Simulation summary

r²SCAN run on Hg3Zn2CdS3Se3 (space group P31m), neutral S vacancy (next to 1 Cd and 3 Hg), 36-atom cell, from the pure elements finished: ΔEf = 1.76 eV
r²SCAN run on VNb₂TaC₃ (space group R3m, No. 160), neutral Ta monovacancy, pure-element reservoirs, 28-atom supercell finished: ΔEf = 5.09 eV
GGA-PBEsol run on ordered Zr₀.₂Ti₀.₈N (space group I4/m, No. 87), neutral Ti monovacancy, pure-element reservoirs, 30-atom supercell finished: ΔEf = 3.29 eV
MACE-MPA-0 (machine-learned potential) run on WMoSeTe3 (space group P3m1), neutral Li interstitial, 24-atom cell, from the pure elements (remark: doubtful: it includes the strain energy of another functional's geometry) finished: ΔEf = -0.50 eV